Computed values

We ran GLLB-SC on sulfur dioxide (SO2) [Aea2, #41] and found that its electron effective mass m* is 3.14 m0. We ran TM on As2SSe2 [R-3m, #166] (ε_[11-20] = +1.2%, uniaxial) and found that its electron effective mass m* is 0.15 m0.